Ba2 In1 La1 Se5 in Cmc21, no. 36; DFT (r2SCAN); ρ_calc 5.38 g/cm3; formation energy ΔE_cp relative to the most competing phases 0 meV/atom; cohesive energy E_c 4.51 eV per atom